Within MACE-MPA-0 (machine-learned potential), FeW₃(110) (space group #225) (4.4 Å slab) is found to have a surface energy σ of 2.73 J/m^2.
Pt substituting for Se (site 2 of 2) in KRb3Se2Br6Cl6 (space group R3m) (1 in 4) was studied in PBE+D3(BJ), where its length of lattice vector a equals 7.272 Å, its cell parameter along the c axis equals 35.21 Å, its average distance from the dopant site to its 6 nearest neighbors equals 2.419 Å and its relative variation of the volume per atom equals -0.933 %.